Calculated properties

Calculations on a slab model of the (100) surface of LaIrAl₃ (about 9 Å thick, with Ga for the outermost Al) with rev-vdW-DF2 yield a workfunction of 3.98 eV. Calculations on a Si dopant on a Zn site (SiZn) in ZnMoO₄ in P2/c (1 in 4) with PBEsol+DMFT yield a highest long-lived on-site d-electron moment in the paramagnetic (PM) phase of 0.908 Bohr magnetons and a largest instantaneous d-shell magnetic moment of 1.657 Bohr magnetons. Calculations on BaAg2Sn3 in P6/mmm with vdW-DF3-opt1 yield a N(E) within ~0.4 eV of EF of 0.405 states/eV per atom. Calculations on a Pt dopant on a Pd site (PtPd) (site 2 of 3) in Ba₂Pd₄SbBi₃ in C222 (1 in 12) with PET-OMat-S (machine-learned potential) yield a substitution energy of 0.17 eV. Calculations on Ti₆ZnTe₂ in P6̄2m with PET-MAD-S 1.6 (machine-learned potential) yield a compression modulus of 118 GPa. With SevenNet-0 (machine-learned potential), we obtain for the (101) facet of Ti₂MoGa₂ in P4/mbm (12.1 Å film) a surface energy σ of 1.86 J m-2. Calculations on Mg₃AgCu₂ in P4/mmm with GGA-PBEsol yield a N(E) within ~0.2 eV of EF of 0.321 states/eV per atom. Calculations on CoNi₄ in I4/m with EAM (force field) yield a compression modulus of 179 GPa.